| Compound | Method | Remark | E_c − E_F at the interface [eV] | E_F − E_v at the interface [eV] |
|---|---|---|---|---|
| TaB2(0001) contact to Li3N(10-10) | r²SCAN+rVV10 with HSE06 band edges | this method failed a lab check: a barrier's change between two metals on one substrate | 0.345 | 1.66 |